Simulation summary

Within RPBE//rev-vdW-DF2, the dissociation of adsorbed HCOOH into adsorbed HCOO and H on Br-precovered Mo(110) (5.3 Br atoms per nm²) (surface cell area 1.12 nm²) (remark: the layer rearranges into a higher form than its reference, and a lower one may exist; any barrier to entering the layer is left out) is found to have an energy of the transition state relative to the gas-phase reactant of 0.36 eV.

Within r2SCAN+rVV10//rev-vdW-DF2, the reaction Ru(PhEt)(chd)* → Ru(chd)* + PhEt* on Ru(10-15) (PhEt: ethylbenzene, chd: 1,3-cyclohexadiene) (remark: the same calculation in rev-vdW-DF2 missed its lab check; the barrier may be too low, as DFT didn't follow the whole path) is found to have an energy of the transition state relative to the gas-phase reactant of -6.05 eV.

Within r2SCAN+rVV10//rev-vdW-DF2, N2H4* dissociation to 2 NH2* on the Rh(111) surface covered with 3.0 CH2CHCH2 per nm² (surface cell area 1.01 nm²) (remark: the same calculation in rev-vdW-DF2 missed its lab check on clean surfaces' barriers; any barrier to entering the layer is left out; the slab's lower magnetic state isn't used) is found to have an energy of the transition state relative to the gas-phase reactant of -0.82 eV.